Simulation summary

1. rhombohedral gadolinium oxyfluoride: r2SCAN meta-GGA shear modulus μ 65 GPa, Young's modulus 169 GPa
2. YCu$_{2}$ (space group Imma): r2SCAN meta-GGA shear modulus μ 18 GPa, Young's modulus 52 GPa
3. Al$_{4}$GeO$_{8}$ (space group C2/m): r2SCAN meta-GGA shear modulus μ 109 GPa, Young's modulus 276 GPa
4. UTi$_{3}$Tc$_{4}$ (space group Pmmm): r2SCAN meta-GGA shear modulus μ 65 GPa, Young's modulus 177 GPa
5. Na2Y(CO3)F3 (space group Pbca): r2SCAN+rVV10 shear modulus μ 31 GPa, Young's modulus 82 GPa
6. MnFe$_{2}$Ge$_{3}$ (space group Cmmm): r2SCAN meta-GGA shear modulus μ 72 GPa, Young's modulus 176 GPa
7. BaSb2S4 (space group P21/c): r2SCAN+rVV10 shear modulus μ 18 GPa, Young's modulus 45 GPa
8. Ti$_{5}$GeSi$_{2}$ (space group Cmcm): r2SCAN meta-GGA shear modulus μ 98 GPa, Young's modulus 241 GPa
9. Bi4InSe7 (space group P-3m1): r2SCAN+rVV10 shear modulus μ 14 GPa, Young's modulus 37 GPa
10. BaLa$_{5}$Se$_{8}$ (space group I$\bar{4}$): r2SCAN+rVV10 shear modulus μ 30 GPa, Young's modulus 79 GPa
11. YbTh31 (space group Pm-3m): DFT (PBEsol) shear modulus μ 43 GPa, Young's modulus 105 GPa
12. SrPdIn (space group Pnma): r2SCAN meta-GGA shear modulus μ 24 GPa, Young's modulus 62 GPa
13. YMoB$_{4}$ (space group Pbam): r2SCAN meta-GGA shear modulus μ 200 GPa, Young's modulus 460 GPa
14. PmCu$_{3}$ (space group P6$_{3}$/mmc): r2SCAN meta-GGA shear modulus μ 27 GPa, Young's modulus 74 GPa
15. CsMg2P3O10 (space group Pbcn): r2SCAN meta-GGA shear modulus μ 23 GPa, Young's modulus 60 GPa
16. Y$_{3}$InSe$_{6}$ (space group Cmc2$_{1}$): r2SCAN+rVV10 shear modulus μ 28 GPa, Young's modulus 72 GPa
17. TiCoPt (space group Cmcm): r2SCAN meta-GGA shear modulus μ 76 GPa, Young's modulus 202 GPa
18. Sc$_{5}$AsTe$_{5}$ (space group Cm): r2SCAN meta-GGA shear modulus μ 37 GPa, Young's modulus 91 GPa
19. double perovskite Sr$_{2}$CaWO$_{6}$ (space group P2$_{1}$/c): r2SCAN+U shear modulus μ 65 GPa, Young's modulus 167 GPa
20. HfZrN (space group Pmn2$_{1}$): r2SCAN meta-GGA shear modulus μ 104 GPa, Young's modulus 264 GPa
21. Zr3AlN (space group Cmcm): r2SCAN+rVV10 shear modulus μ 99 GPa, Young's modulus 244 GPa
22. SrWN$_{3}$ (space group P2$_{1}$/c): r2SCAN meta-GGA shear modulus μ 44 GPa, Young's modulus 112 GPa
23. FePtSb4 (space group P21/c): r2SCAN meta-GGA shear modulus μ 55 GPa, Young's modulus 137 GPa
24. stannite CZTS: r2SCAN meta-GGA shear modulus μ 32 GPa, Young's modulus 84 GPa
25. Ge$_{2}$Te$_{3}$ (space group R$\bar{3}$m): r2SCAN+D4 shear modulus μ 8 GPa, Young's modulus 21 GPa
26. YAgO$_{2}$ (space group R$\bar{3}$m): r2SCAN meta-GGA shear modulus μ 30.9 GPa, Young's modulus 85.2 GPa
27. Mn4Co5Ga (space group P4/mmm): r2SCAN+rVV10 shear modulus μ 116 GPa, Young's modulus 291 GPa
28. Hf4Zn2N (space group Fd-3m): r2SCAN+rVV10 shear modulus μ 67 GPa, Young's modulus 175 GPa
29. yavapaiite-type BaGe(PO$_{4}$)$_{2}$: r2SCAN meta-GGA shear modulus μ 54 GPa, Young's modulus 133 GPa
30. Y$_{3}$GaSi$_{3}$ (space group Imm2): r2SCAN meta-GGA shear modulus μ 69 GPa, Young's modulus 165 GPa
31. CoMo$_{3}$Sb$_{4}$O$_{4}$F$_{36}$ (space group P1): r2SCAN+rVV10 shear modulus μ 11 GPa, Young's modulus 26 GPa
32. In2Se2S (space group I41md): r2SCAN+rVV10 shear modulus μ 8 GPa, Young's modulus 20 GPa